{"compound": "reconstructed a-InGaZnO4 surface with OH, where F has displaced OH at 3.4 per square nanometre", "system": "recoil ejection of InF from the surface, outward-normal kick to InF (4× In-O, 1× In-F surface bonds, In at −1.99 Å relative to the highest atom), 1.16 nm² cell area, 0 K, one trajectory, 8.959 eV recoil, fragment comprising the kicked atoms and ligands that remained bound to them, less any that dissociated", "method": "r2SCAN molecular dynamics", "remark": "may be off, as the trajectory didn't conserve energy well; a learned potential made the glass", "drag-back force on the escaping fragment at 193.3 fs [eV/Å]": 0.72, "drag-back force on the escaping fragment at 269.8 fs [eV/Å]": -0.63, "drag-back force on the escaping fragment at 335.8 fs [eV/Å]": 1.45, "drag-back force on the escaping fragment at 421.3 fs [eV/Å]": -1.42, "drag-back force on the escaping fragment at 497.8 fs [eV/Å]": 0.82}
{"compound": "monoclinic HfO2(-111), initially bare, with O replaced by 2 F at 0.8 per nm²", "system": "recoil ejection of HfF from the surface, Hf at z_top − 1.59 Å (z_top = highest atom), HfF kicked as one unit along the outward normal with its shared ligands, bonded to the surface via 6 Hf-O and 2 F-Hf, A = 1.31 nm², T = 0 K, 22.75 eV recoil, single trajectory, fragment = kicked atoms + ligands that went with them − any that came off", "method": "r2SCAN molecular dynamics", "remark": "may be off, as the trajectory didn't conserve energy well", "drag-back force on the escaping fragment at 12.67 fs [eV/Å]": 5.17, "drag-back force on the escaping fragment at 22.8 fs [eV/Å]": 6.17, "drag-back force on the escaping fragment at 35.78 fs [eV/Å]": 6.50, "drag-back force on the escaping fragment at 49.22 fs [eV/Å]": 5.24, "drag-back force on the escaping fragment at 64.9 fs [eV/Å]": 4.03, "drag-back force on the escaping fragment at 82.01 fs [eV/Å]": 6.03}
{"compound": "Si(111), with one H on each top Si atom, then modified (added HCl: 3.5 per nm²)", "system": "recoil ejection of Cl from the surface, kick along the outward normal to the Cl atom, which has 1 Cl-Si bond to the surface and is outermost, 1.15 nm² cell at 0 K, one trajectory after a recoil of 4.271 eV, the departing fragment being the kicked atoms with any ligands that hung on them, less any that have broken away", "method": "r2SCAN molecular dynamics", "drag-back force on the escaping fragment at 293.94 fs [eV/Å]": 1.84}
{"compound": "single-layer MoS2 in which S has been replaced by F at a density of 8.6 per square nanometre", "system": "recoil ejection of MoF from the surface, collective outward surface-normal recoil of 10.65 eV on MoF with its co-shared ligands, 3 Mo-S, 2 Mo-F and 2 F-Mo substrate bonds, Mo 1.90 Å below the highest atom, 1.40 nm² cell, 0 K, one trajectory, ejecta = kicked atoms and ligands that came along, less those that separated", "method": "r2SCAN molecular dynamics", "drag-back force on the escaping fragment at 14.28 fs [eV/Å]": 8.59, "drag-back force on the escaping fragment at 31.21 fs [eV/Å]": 2.21, "drag-back force on the escaping fragment at 50.66 fs [eV/Å]": 0.30, "drag-back force on the escaping fragment at 69.76 fs [eV/Å]": 0.61, "drag-back force on the escaping fragment at 89.37 fs [eV/Å]": 1.33, "drag-back force on the escaping fragment at 112.15 fs [eV/Å]": 1.41}